Simulation summary

Compound  System  Method  Remark  Result
vacant O site in amorphous Ga–Zn oxide (Ga:Zn = 2:1)  168-atom sample no. 7  DFT-r2SCAN  a learned potential made the glass; not checked against measurements  average site energy over all O sites, referenced to the lowest-energy configuration found, q = +2, local relaxation only 2.34 eV; σ$_E$ over all O sites (q = +2, each only locally relaxed) 0.88 eV
Pd in place of one Ru atom 2.1 Å below the Ru(0001) surface  -  rev-vdW-DF2  -  perpendicular height of palladium measured from the outermost atoms of the clean surface -2.07 Å; off-site displacement of Pd 0.02 Å; Pd–Ru NN distance 2.64 Å; atoms-in-molecules (AIM) charge of palladium -0.23 e; greatest distance moved by a host atom 0.05 Å
4H-SiC  Cr$_\text{Si}$ center, on the 2b site with 4 C neighbours at a mean 1.89 Å  G0W0@r2SCAN + r2SCAN relaxation energies  less sure for a partly filled d or f shell; a charge may not be stable; the host's gap may be too narrow; not converged with the cell's size; not checked against measurements  (+2/+1) charge transition level above the VBM 0.22 eV
antipolar orthorhombic (Pbca) Hf0.5Zr0.5O2 with Ge on 6.25% of the cation sites  clamped to the polar phase's (001) plane at -1% biaxial strain, in its own lowest orientation, one quasi-random Hf15Zr15Ge2O64 cell  DFT (LDA)  not checked against measurements  energy relative to the polar orthorhombic Pca2_1 film -4.6 meV per formula unit
amorphous In-Ga-Zn oxide (In:Ga:Zn = 2:1:1)  O atom (neighbours Ga at 1.92 Å (which has 3 O), In at 2.15 Å (5 O), In at 2.23 Å (6 O), In at 2.39 Å (6 O); 3.2 Å from the defect) at an O vacancy (charge 0; the missing O was bonded to 1 In, 1 Ga and 1 Zn; nearest metals Ga at 1.5 Å, In at 1.9 Å, Zn at 2.5 Å, Ga at 3.4 Å and Zn at 3.5 Å)  HSE06 on r2SCAN geometries  such values missed their lab check; a learned potential made the glass  ¹⁷O quadrupolar coupling constant C_Q 1.81 MHz; electric-field-gradient (EFG) asymmetry η 0.52
bare TiN(100)  reaction Si(nPr)(OMe)3 → C6H15O3Si* + H* (by C-H scission, with the H going to the surface's N; Si(nPr)(OMe)3 = trimethoxy(propyl)silane), 1.16 nm² cell  rev-vdW-DF2//r2SCAN+rVV10  r2SCAN+rVV10 missed its lab check on barriers; crowded by its periodic images  activation barrier relative to the adsorbed state 1.44 eV; TS energy relative to separated reactants -0.49 eV
amorphous InGaZnO4 of low density (5.53 g/cm³)  Zn atom (bonded to 5 O; 3.57 Å from the defect) at an O vacancy holding one H (charge -1; as H on metal; the missing O was bonded to 2 In and 1 Zn; nearest metals In at 2.0 Å, In at 2.1 Å, Zn at 2.7 Å, Zn at 3.5 Å and In at 3.6 Å)  LAK on r2SCAN geometries  such values missed their lab check; a learned potential made the glass; it may ionize in a larger cell; metals trap two of the electrons, and in HSE06 such forms are almost never as stable as charge +1  ⁶⁷Zn NMR quadrupolar coupling parameter C_Q -17.8 MHz
gaseous MoCpMe⁻  doublet, anion of: (cyclopentadienyl)(methyl)molybdenum  ωB97X-D3(BJ)  -  min. Mo-C distance (centre to ligand) 2.018 Å; longest center-to-ligand Mo–C distance 2.386 Å; ∠C–Mo–Cp 170 degrees
bare W(110)  reaction pyridine → C5H4N* + H* (by C-H scission), 1.13 nm² cell  RPBE//r2SCAN+rVV10  not checked against measurements  ΔE, separated reactants → adsorbed products -1.51 eV
the gas-phase dissociation MoO2Cl(OtBu)⁺ → MoOCl(OtBu)⁺ + O  -  ωB97M-V//ωB97X-D3(BJ)  not checked against measurements  dissociation energy (T = 0 K) 4.02 eV
SiH$_2$Cl$_2$* → SiH$_2$Cl* + Cl* on Si-terminated CoSi$_2$(111) with 16.1 Si/nm² preadsorbed  1.12 nm² cell  harmonic transition-state theory on RPBE//rev-vdW-DF2  -  log10 of the reverse rate coefficient in s⁻¹ per surface site at 300 °C, for unit coverages of the reacting species -2.0; base-10 logarithm of the reactive sticking coefficient at 300 °C -14.0
amorphous oxide of In and Zn in the atomic ratio 1:1  In atom (bonded to 5 O; to 6 O without the defect; 2.56 Å from the defect) at an O vacancy holding one H (charge +1; as H on metal; the missing O was bonded to 3 In and 1 Zn; nearest metals Zn at 1.9 Å, In at 2.2 Å, In at 2.6 Å, In at 2.7 Å and Zn at 2.7 Å)  LAK on r2SCAN geometries  such values missed their lab check, which had only other elements; a learned potential made the glass; the sign means little, as η is near 1  ¹¹⁵In quadrupole coupling C_Q (eQV_zz/h) -157 MHz